Simulation summary

Ca1 Hf1 S2 (space group P6₃/mmc); r2SCAN; total magnetic moment per atom 0.00 Bohr magnetons per atom
C₅H₁₀N₂Cl₂ (space group Pbcn); r2SCAN+D4; total magnetic moment per atom 0.00 Bohr magnetons per atom
Ag1 Ga1 I4 (space group I4̄); r2SCAN+rVV10; total magnetic moment per atom 0.00 Bohr magnetons per atom
F4 Mn1 Ni1 (space group I4₁md); r2SCAN+U; total magnetic moment per atom 0.00 Bohr magnetons per atom
GdScBe2Si2 (space group P-6m2); r2SCAN; total magnetic moment per atom 1.27 Bohr magnetons per atom
rock salt SrSe (space group Fm3̄m); r2SCAN+rVV10; total magnetic moment per atom 0.00 Bohr magnetons per atom
GaCrS3 (space group Pnma); PBE; total magnetic moment per atom 0.00 Bohr magnetons per atom
Ce3 Ga1 (space group Pm3̄m); PBE; total magnetic moment per atom 0.67 Bohr magnetons per atom
I1 La1 S1 (space group R3̄m); r2SCAN; total magnetic moment per atom 0.00 Bohr magnetons per atom
Ho1 O6 Tm3 (space group R3); PBE (remark: 4f moments left out); total magnetic moment per atom 0.00 Bohr magnetons per atom
B1 Be2 Li1 O4 (space group Pmn2₁); r2SCAN; total magnetic moment per atom 0.00 Bohr magnetons per atom
Sr2LaTaO6 (space group R-3); HSE06; total magnetic moment per atom 0.00 Bohr magnetons per atom